Crystal	Space group	System	Theory	Remark	E_form [eV/atom]
YNi2Sb (yttrium nickel antimonide)	P63/mmc, hexagonal	-	PET-OMat-S (machine-learned potential)	-	-0.59
CoAg4Cu3	Pm	-	PET-OMat-S (machine-learned potential)	-	0.19
Zr6FeCd5	Immm	-	GGA-PBEsol	-	-0.11
CdHfO3 (cadmium hafnium oxide)	R3, rhombohedral	R3 configuration, 88% heteroatomic pairs	GGA-PBEsol	-	-2.50
LuAlTa2O8 (lutetium aluminum tantalum oxide)	P2, monoclinic	-	WC	doubtful: it includes the strain energy of another functional's geometry	-3.08
Sc8AsP5Te2	Immm, orthorhombic	-	SevenNet-l3i5 (machine-learned potential)	-	-1.39
Sc2InS (scandium indium sulfide)	R3m, rhombohedral	-	PET-OMAD-S (machine-learned potential)	-	-1.24
intermetallic Pt3Au	Pm-3m, cubic	-	LDA	-	0.07